Formula, System, Theory, Remark, Result
the reaction MoCpN(CO)2* → MoCp(CO)2* + N* on Mo(110), -, rev-vdW-DF2, this method puts whole depositions too far uphill, reaction energy with each species adsorbed separately 0.31 eV
phosphosilicate glass with one P to eight Si (modelled as Si32P4O74), "reaction Si-O + HF → Si-F + H-O of one molecule with one Si-O bond, at one 1.6 Å bond picked for a low transition state, with the attacked Si bonded to 4 O, and the leaving O to 2 Si at an angle of 147° to the bond", rev-vdW-DF2 on r²SCAN+rVV10 geometries, the same calculation in r2SCAN+rVV10 missed its lab check on reaction energies; the glass is a bond-switching model; the molecule splits at another bond first, "ΔE_rxn (vs. free molecule + empty glass, negative = favourable) 0.20 eV"
reaction Cu(P(CH3)3)* → Cu* + P(CH3)3* on Al-terminated θ-CuAl2(001) precovered with 10.9 Al per nm², 1.46 nm² cell, RPBE//rev-vdW-DF2, this method puts whole depositions too far uphill, reaction energy with each species adsorbed separately -0.17 eV
a-SiO₂ with a surface OH coverage of 4.1 per nm², "reaction O-H* + HBpin → O-B(pin)* + H2 (HBpin = pinacolborane), 1.45 nm² cell", HSE06-D3(BJ)//r²SCAN+rVV10, not checked against measurements; one patch of a glass that a learned potential made; the slab has a lower form, "reaction energy from the separated reactants to the adsorbed products -0.94 eV; ΔE, separated reactants → separated products -0.86 eV; energy of desorption of the volatile product 0.09 eV"
TiN(111) with a full monolayer of O at the next-layer N lattice sites and 1/3 ML H bonded to O, "reaction Ru(tmm)(CO)3 → Ru(tmm)(CO)2* + CO (Ru(tmm)(CO)3 = tricarbonyl(trimethylenemethane)ruthenium) at a full inhibitor layer of trimethoxy(propyl)silane (bound by Si(nPr)(OMe)3 + H* → SiC5H13O2* + CH4O; 1.8 per nm²), 1.62 nm² cell", rev-vdW-DF2//r²SCAN+rVV10, not checked against measurements; the separated products may be too high, "ΔE, separated reactants → separated products 1.75 eV"
"otherwise H-covered Ge(001)-2×1, with its top layer of Si", "reaction Cl* + H* → HCl(g) (recombinative desorption; both atoms leave one Si atom) with both atoms from the first of two neighbouring top atoms that aren't dimerised (SiH-Cl and SiH-H), 2.56 nm² cell", HSE06-D3(BJ)//r²SCAN+rVV10 with a CCSD(T) cluster correction, not checked against measurements, "reaction energy ΔEr to the isolated products 2.54 eV; ΔE_rxn (adsorbed products, before desorption) 2.38 eV; energy required to desorb the gaseous product 0.16 eV"
clean Ta(110), "etch step HCl(g) → Cl (on 3 Ta) + H (on 3 Ta) (HCl breaking its H-Cl bond), 1.23 nm² cell", RPBE//r²SCAN+rVV10, not checked against measurements, reaction energy from the separated reactants to the product -2.84 eV
"amorphous Si₂N₂O slab bearing NH₂ (1.7 nm⁻²), OH (3.4 nm⁻²) and NH (3.4 nm⁻²)", "reaction O-H* + PH2(tBu) → O-PH(tBu)* + H2 (PH2(tBu) = (tert-butyl)phosphine), 1.18 nm² cell", rev-vdW-DF2//r²SCAN+rVV10, not checked against measurements; its edge-sharing tetrahedra may be unusually reactive; one patch of a glass that a learned potential made; the gaseous product is hardly bound there; the slab has a lower form, reaction energy from the separated reactants to the adsorbed products -0.03 eV
transfer of one O atom from adsorbed CH₂C(CH₂)CH₂O to the Ru(0001) surface to leave adsorbed trimethylenemethane (TMM), tmm: trimethylenemethane, r²SCAN+rVV10//rev-vdW-DF2, not checked against measurements, reaction energy with each species adsorbed separately -1.27 eV
splitting of surface-bound MoNCl₂ into surface-bound MoCl₂ and one nitrogen adatom on the (001) face of beta-Mo₂N terminated by molybdenum and nitrogen, -, r²SCAN+rVV10//rev-vdW-DF2, this method puts whole depositions too far uphill, reaction energy with each species adsorbed separately -0.01 eV
CH₂NCH* dissociation to CH₂NC* + H* over ε-TaN(101̄1) with N termination, -, rev-vdW-DF2, not checked against measurements, reaction energy with each species adsorbed separately 0.20 eV
CH₂C(C)OH* → CHC(C)OH* + H* on Ir(211), -, optB88-vdW//rev-vdW-DF2, not checked against measurements, reaction energy with each species adsorbed separately -0.84 eV
CNH₂* dissociation into NH₂* and C* on the Ru/Si-terminated (110) surface of CsCl-type RuSi, -, RPBE//rev-vdW-DF2, not checked against measurements, reaction energy with each species adsorbed separately 0.54 eV
OH-terminated anatase TiO₂(001) with 4.7 terminal OH groups per nm², "reaction O-H* + SiCl4 → O-SiCl3* + HCl (first ligand exchange), 1.28 nm² cell", HSE06-D3(BJ)//r²SCAN+rVV10, not checked against measurements, "energy of reaction between isolated reactants and isolated products -0.60 eV; reaction energy to the adsorbed product state, referenced to the separated reactants, before desorption -0.97 eV; energy required to desorb the gaseous product 0.37 eV"
"Si(100)-(2×1), with one H on each dimer atom", "etch step (*Ge)2(*GeH)SiH + H2O2(g) → (*Ge)2SiH(OH) + *GeH(OH) (H2O2 breaking the Si-Ge dimer bond; Ge in place of three of the site's Si neighbours), 1.18 nm² cell", HSE06-D3(BJ)//r²SCAN+rVV10, not checked against measurements, reaction energy from the separated reactants to the product -4.50 eV
clean (001) surface of silicon with 2×1 periodicity, "reaction Si2H6(g) → Si2H5* + H* (dissociative adsorption; Si2H5 goes to the Ga atom and H to the Si atom) at the two atoms of one dimer (bare Si and bare Ga), 2.36 nm² cell", RPBE//r²SCAN+rVV10, not checked against measurements; one fragment hasn't reached its own site; other bonds change too, reaction energy relative to the separated reactants 0.01 eV
hydroxylated monoclinic HfO₂(1̄11) surface with 2.3 terminal and 2.3 bridging OH groups per nm², "reaction O-H* + Hf(NMe2)4 → O-Hf(NMe2)3* + HNMe2 (Hf(NMe2)4 = tetrakis(dimethylamido)hafnium), 1.31 nm² cell", HSE06-D3(BJ)//r²SCAN+rVV10, not checked against measurements, "reaction energy from the separated reactants to the adsorbed products -3.21 eV; ΔE, separated reactants → separated products -2.83 eV; energy of desorption of the volatile product 0.38 eV"
clean W(110), "reaction Mo(CO)6 → Mo(CO)5* + CO* at a full inhibitor layer of 2,2,6,6-tetramethyl-3,5-heptanedione (enol) (bound by Hthd → C11H19O2* + ½ H2; 1.3 per nm²), 1.48 nm² cell", rev-vdW-DF2//r²SCAN+rVV10, not checked against measurements, reaction energy from the separated reactants to the adsorbed products -3.11 eV
"hydroxylated m-ZrO₂(1̄11), bridging OH coverage 4.5 nm⁻²", "reaction Zr(NMe2)4 → Zr(NMe2)3* + NMe2* (Zr(NMe2)4 = tetrakis(dimethylamido)zirconium) at a full inhibitor layer of (dimethylamino)trimethylsilane (bound by SiMe3(NMe2) + H* → SiC3H9* + C2H7N; 3.0 per nm²), less one molecule per cell,, 1.33 nm² cell", HSE06-D3(BJ)//r²SCAN+rVV10, not checked against measurements; other bonds change too, reaction energy from the separated reactants to the adsorbed products -1.79 eV
surface reaction Rh(CH₂CHCH₂)(ads) + O(ads) → Rh(ads) + CH₂CHCH₂O(ads) on Rh(111), -, optB88-vdW//rev-vdW-DF2, this method puts whole depositions too far uphill, reaction energy with each species adsorbed separately 0.89 eV
β-Si3N4(0001) with 6.0 OH and 6.0 NH per nm², "reaction O-H* + MoCl5 → O-MoCl4* + HCl at a full inhibitor layer of (dimethylamino)trimethylsilane (bound by SiMe3(NMe2) + H* → SiC3H9* + C2H7N; 2.0 per nm²), 1.50 nm² cell", rev-vdW-DF2//r²SCAN+rVV10, not checked against measurements; the slab has a lower form, "ΔE, separated reactants → separated products 0.92 eV"
amorphous InGaZnO₄ surface with 6.9 OH nm⁻², "etch step HBr(g) → Br (held as an anion, near the surface but with no covalent bond to it) + H (on 1 O) (HBr splitting its H-Br bond, starting over Ga and O), 1.16 nm² cell", rev-vdW-DF2//r²SCAN+rVV10, "not checked against measurements; one patch of a glass that a learned potential made; the surface is metastable, as it has a lower form", reaction energy from the separated reactants to the product -1.13 eV
As₂Se₃ (amorphous), "reaction As-Se + H2O → As-OH + H-Se of one molecule with one As-Se bond, at one 2.4 Å bond picked as typical, with the attacked As bonded to 3 Se, and the leaving Se to 1 Se and 1 As at an angle of 97° to the bond", r²SCAN+rVV10, this method missed its lab check on reaction energies; a learned potential made the glass, "ΔE_rxn (vs. free molecule + empty glass, negative = favourable) 0.65 eV"
cleavage of CCHCHCHC* into CHCHCHC* and a carbon adatom on the Si/Ti-terminated (131) facet of C54-phase TiSi₂ (axis convention a < b < c), -, rev-vdW-DF2, not checked against measurements; the surface itself rearranges, reaction energy with each species adsorbed separately 0.32 eV